We ran HSE06 ΔSCF on an N atom (bonded to 1 Si at 1.88 Å and 3 Ga at 1.91 to 1.97 Å; bonded to the added Si; 1.5 Å into the GaN from the interface at the Ga face (0001) of GaN) at a Ga dangling bond (backed by three N) with Si in place of the Ga (charge 0; 0.6 Å into the GaN from the interface at the Ga face (0001) of GaN) in a stack of SiO2 on polar GaN surfaces (remark: atoms' shifts narrowly missed their lab check; one small model of the interface) and found that its N 1s BE shift (reference: mean line position inside defect-free GaN) is -0.30 eV. We ran LAK on r2SCAN geometries on a Ga atom (bonded to 5 O; 3.52 Å from the defect) at interstitial H (charge -1; as H on metal; nearest metals Zn at 1.6 Å, Zn at 1.8 Å, Zn at 2.9 Å, In at 3.3 Å and Ga at 3.5 Å) in amorphous 1:2:1 indium-gallium-zinc oxide (remark: such values missed their lab check; a learned potential made the glass; usually not the lowest form at this charge; includes a lasting rearrangement of the glass) and found that its ⁷¹Ga quadrupolar coupling constant C_Q is -16.2 MHz. We ran RPBE at r2SCAN's lattice on interstitial C next to interstitial C in C in Fd-3m (charge -1, C1 symmetry, local vibrational mode: the 3rd highest of 9 found about its light atoms, mainly a stretch of C-C) and found that its harmonic frequency ω is 1720 cm-1. We ran HSE06 on r2SCAN+rVV10 geometries on AlN with dual cation substitution by Li (2.08%) and Hf (4.17%) in the layered-hexagonal (h-BN-type) phase, layers held planar (cell and ions relaxed to zero stress, single Al45Hf2LiN48 SQS cell) (remark: this method missed its lab check) and found that its calculated band-gap energy (counting any defect levels) is 4.44 eV.